First-principles data

Compound	Space group	Case	Theory	Result
LuMg8Sb7F40	P1	no spin	r2SCAN	ρ 4.32 g/cm3; cohesive energy per atom 4.42 eV per atom
silicon monotelluride	R3m, #160	-	optB86b-vdW	ρ 5.16 g/cm3; energy relative to the most stable decomposition products 192 meV atom⁻¹